DFT results

Formula & System & Method & Transition-state interatomic distance of the Ta–Cl bond broken in the reaction [angstrom] & Lower bound on the imaginary vibrational wavenumber of the transition state [cm-1] \\
\hline
bare Cu(111) & reaction TaCl5 → TaCl4* + Cl* (dissociative adsorption), 0.88 nm² cell & r2SCAN+rVV10 & 3.08 & 92 \\